DFT-r2SCAN predicts that BaMgO2 (space group P3121) has a total magnetic moment per atom of 0.00 μ_B/atom.
r2SCAN+rVV10 predicts that monoclinic ScAl$_7$N$_8$ (space group Cm) has a total magnetic moment per atom of 0.00 μ_B/atom.
r2SCAN+rVV10 predicts that tetragonal GaSi$_2$As (space group I-42d) has a total magnetic moment per atom of 0.00 μ_B/atom.
r2SCAN+U gives triclinic Rb$_2$Fe$_2$TiMo$_6$O$_{24}$ (space group P-1) a total magnetic moment per atom of 0.00 μ_B/atom.
DFT-r2SCAN gives monoclinic Sr$_3$B$_2$S$_6$ (space group C2/c) a total magnetic moment per atom of 0.00 μ_B/atom.
r2SCAN+rVV10 predicts that monoclinic W$_3$Se$_5$S (space group C2/m) has a total magnetic moment per atom of 0.00 μ_B/atom.
HSE06+D3 gives orthorhombic tin sesquiselenide (space group Pnma) a total magnetic moment per atom of 0.00 μ_B/atom.
HSEsol predicts that MgCdS2 (space group I-42d) has a total magnetic moment per atom of 0.00 μ_B/atom.
DFT-HSE06 predicts that monoclinic Li$_5$NbO$_5$ (space group C2/m) has a total magnetic moment per atom of 0.00 μ_B/atom.
DFT-r2SCAN predicts that tetragonal CaGeN (space group P4/nmm) has a total magnetic moment per atom of 0.00 μ_B/atom.
HSE06+D3 gives monoclinic hafnium trisulphide (space group P2$_1$/m) a total magnetic moment per atom of 0.00 μ_B/atom.
r2SCAN+rVV10 gives rhombohedral CaPd$_6$Sn$_4$ (space group R-3m) a total magnetic moment per atom of 0.00 μ_B/atom.